According to r2SCAN, YRuRhSi2 in I-4m2, #119 has an E_f of -1.11 eV/atom.
At the r2SCAN+U level, BaMnV2O8 in C2/m shows a bulk modulus K of 59 GPa.
According to r2SCAN, LaSbO4 in I41/a has a volume of 14.4 Å^3/atom.
At the r2SCAN+rVV10 level, CsRbSr2As2 in P4mm shows an electron mass m* in the basal (ab) plane of 0.24 m₀ and an electron effective mass along [001] of 0.33 m₀.